Computed values

| Compound | Symmetry | Theory | Energy of formation [eV per atom] |
|---|---|---|---|
| Rh2ZnGa | P4/mmm | r²SCAN | -0.7 |
| FrBiHgTe3 | Cmcm | r2SCAN+rVV10 | -0.6 |
| CsAuNpTe3 (cesium gold neptunium telluride) | Cmcm, orthorhombic | r2SCAN+rVV10 | -1.0 |
| intermetallic TiV2Rh9 | P4/mmm, tetragonal | r²SCAN | -0.5 |
| Tl2RbAsBr6 | R-3, rhombohedral | r2SCAN+rVV10 | -0.9 |
| Y3IrPtAgIn3 | P-6 | r²SCAN | -0.8 |
| Rb2NpS3 | C2/m | r2SCAN+rVV10 | -1.7 |
| ScCu6Al6 | Immm | r²SCAN | -0.4 |
| intermetallic SrLaAgAu | Amm2, orthorhombic | r²SCAN | -0.5 |
| Sc8CoCu2 | P-1 | r²SCAN | -0.1 |
| intermetallic Fe2Rh5Zn | I4/mmm, tetragonal | r²SCAN | -0.1 |
| Sr3LaAl3TaO12 | Amm2 | r²SCAN | -3.3 |
| La3Rh2Sn7 | Cmmm | r²SCAN | -0.8 |
| Sr2MnSnCl8 (strontium manganese tin chloride) | P2/m, monoclinic | r2SCAN+U+rVV10 | -2.0 |
| CaAu2Ga2 | I4/mmm | r²SCAN | -0.6 |
| intermetallic SrMnBi2 | I4/mmm, tetragonal | r2SCAN+rVV10 | -0.6 |
| intermetallic La2YMg3 | P4/mmm, tetragonal | r²SCAN | -0.1 |
| Hf5Zr2N2 (hafnium zirconium nitride) | C2/m, monoclinic | r²SCAN | -0.8 |
| La3Sb2S | Immm, orthorhombic | r2SCAN+rVV10 | -1.8 |
| AgZr4Se8 (silver zirconium selenide) | R-3m, rhombohedral | r2SCAN+rVV10 | -1.4 |
| Na3Pm2TmSe6 (sodium promethium thulium selenide) | C2/m, monoclinic | r2SCAN+rVV10 | -2.0 |
| intermetallic CoPt4Cu2 | Cmmm, orthorhombic | r²SCAN | -0.1 |
| Sr6Cr2RuO12 (strontium chromium ruthenium oxide) | P-1, triclinic | r2SCAN+U | -2.7 |
| intermetallic FeCo4Zn | Cmmm, orthorhombic | r²SCAN | -0.1 |